Simulation summary

formula & symmetry & method & result \\
\hline
AlPS4 & No. 82 & HSE06 & calculated VBM–CBM gap 3.37 eV \\
Ni3Th7As14 & No. 44 & r2SCAN & cell volume per atom 22.0 Å³/atom \\